Simulation summary

- CH$_{3}$C(C)CCH$_{2}$(a) → CH$_{3}$C(C)CCH(a) + H(a) on the Ru(0001) facet: rev-vdW-DF2 (remark: this method missed its lab check) activation barrier relative to the adsorbed reactant 0.38 eV